Calculations on orthorhombic TiVNi6 (space group #65) with PBEsol yield a B0 of 228 GPa.
With PBEsol, we obtain for tetragonal MgAs2 (space group #98) a B0 of 41 GPa.
Calculations on orthorhombic Au2InGaO4 (space group #58) with PET-MAD-S 1.6+D3(BJ) (machine-learned potential) yield a B0 of 152 GPa.
Calculations on tetragonal beryllium telluride (BeTe) (space group #136) with PBEsol yield a B0 of 55 GPa. As measured, BeTe (F-43m) has a bulk modulus of 66.8 GPa.
Calculations on triclinic SnZrI4Cl2 (space group #2) with HSE06 yield a B0 of 11 GPa.
Calculations on trigonal ordered Hf0.5Zr0.5N (space group #164) with SevenNet-0 (machine-learned potential) yield a B0 of 260 GPa.
Calculations on ScAlN2 (space group P2/m) with PET-OMAD-S (machine-learned potential) yield a B0 of 220 GPa.
With PBEsol, we obtain for Sc3AgIn2 (space group P4/mmm) a B0 of 79 GPa.
With PBEsol, we obtain for tetragonal TaAl2W3 (space group #123) a B0 of 223 GPa.
With PBEsol, we obtain for orthorhombic ZnAl3 (space group #65) a B0 of 83 GPa.
With PBEsol, we obtain for LiRuCl6 (space group R-3) (remark: not the ground state) a B0 of 17 GPa.
With PET-OMat-S (machine-learned potential), we obtain for rhombohedral Sr2AgSb (space group #166) a B0 of 32 GPa.
With HSE06, we obtain for tetragonal MgTi2Rh3 (space group #123) a B0 of 168 GPa.
Calculations on monoclinic Cs2HgGeS4 (space group #5) with PBEsol yield a B0 of 25 GPa.
With MACE-MPA-0 (machine-learned potential), we obtain for CsLaTe2O8 (space group P-3m1) a B0 of 17 GPa.
With MACE-MPA-0 (machine-learned potential), we obtain for hexagonal Zr4AuSnC2 (space group #187) a B0 of 148 GPa.
With PBEsol, we obtain for rhombohedral ordered Cd0.2Zn0.8O (space group #160) a B0 of 133 GPa.
Calculations on triclinic Al6N2P2SbAs (space group #1) with MACE-MPA-0 (machine-learned potential) yield a B0 of 90 GPa.
Calculations on orthorhombic VTaO4 (space group #22) with PET-OMat-S (machine-learned potential) (remark: not the ground state) yield a B0 of 172 GPa.
With PET-OMat-S (machine-learned potential), we obtain for cubic ordered Na1.75Li0.25Te (space group #215) a B0 of 19 GPa.
With SevenNet-l3i5 (machine-learned potential), we obtain for tetragonal MnCo5Pt2 (space group #139) a B0 of 177 GPa.
With PET-MAD-S 1.6 (machine-learned potential), we obtain for hexagonal Ru4RhPt (space group #187) a B0 of 274 GPa.
With PBEsol, we obtain for Sc3PtGa2Al3 (space group P-62m) a B0 of 110 GPa.
Calculations on Ti3TaIn2 (space group P-3m1) with HSE06 yield a B0 of 131 GPa.